formula, symmetry, method, result
Nb6CP2, No. 12, r2SCAN meta-GGA, absorptive part ε_2 of the interband dielectric function averaged from 800 to 2500 nm 43
ZnFeO3, P-1, r²SCAN+U, calculated E_g^dir 0.99 eV
La6GeSb2Te3, No. 12, r²SCAN+rVV10, 11 component of the elastic stiffness tensor in Voigt notation 133 GPa; 12 component of the elastic stiffness tensor in Voigt notation 18.0 GPa; 13 component of the elastic stiffness tensor in Voigt notation 22.9 GPa; 22 component of the elastic stiffness tensor in Voigt notation 102 GPa; 23 component of the elastic stiffness tensor in Voigt notation 57.9 GPa; 33 component of the elastic stiffness tensor in Voigt notation 94.7 GPa
La5Ga4, C2/m, r2SCAN meta-GGA, electron occupation of the 4p subshell per gallium atom 2.1; DOS-weighted average of E − E_F over occupied Ga 4p states -1.43 eV